Compound & Symmetry & Case & Functional & Result \\
\hline
CuAu-I ordered InGaAs$_{2}$ & - & - & r2SCAN+rVV10 & formation energy relative to the convex hull 23 meV per atom; cohesive energy per atom 3.33 eV/atom; theoretical density 5.50 g cm⁻³ \\
SrBiF$_{7}$ & No. 11 & - & DFT (r2SCAN) & computed band gap 2.82 eV \\
CuWO$_{4}$ (cupric tungstate) & No. 2 & at T = 600 K & DFT (r2SCAN) & intragrain lattice thermal conductivity along a for a grain size of 100 nm 2.0 W m⁻¹ K⁻¹; grain-interior phonon thermal conductivity parallel to b at 100 nm grain size 1.8 W m⁻¹ K⁻¹; intragrain lattice thermal conductivity along c for a grain size of 100 nm 2.2 W m⁻¹ K⁻¹ \\
TlBiP$_{2}$S$_{6}$ & No. 4 & at T = 300 K & DFT (r2SCAN) & percentage ratio of third-order to harmonic forces under classical thermal sampling 16; percentage share of four-phonon interactions in the scattering of heat-conducting phonons 19; percentage contribution of tunneling to thermal conductivity 31 \\
Ba2Ga2O5 & Imma & - & DFT (r2SCAN) & mean ε$_{∞}$ 4.25 \\
Mn(SCN)2 & C2/m & - & r2SCAN+rVV10 and HSE06 & highest polar LO phonon frequency 2202 cm^-1 \\
ZnIn$_{2}$SnP$_{4}$ & No. 121 & free holes & HSE06 + SOC & Seebeck coefficient α for a doping density of 1e+18/cm³ at 900 K 677 μV/K; Seebeck coefficient α for a doping density of 1e+19/cm³ at 900 K 479 μV/K; Seebeck coefficient α for a doping density of 1e+20/cm³ at 900 K 286 μV/K; Seebeck coefficient α for a doping density of 1e+21/cm³ at 900 K 118 μV/K \\
Ag$_{3}$TaSe$_{3}$S & No. 160 & - & r2SCAN and r2SCAN+rVV10 & optical dielectric constant 5.05; ε$_{ionic}$ 0.36; refractive index n 2.25; birefringence 0.028; sub-bandgap reflectance 0.147; clamped-ion polarisability 31.3 Å³ per formula unit \\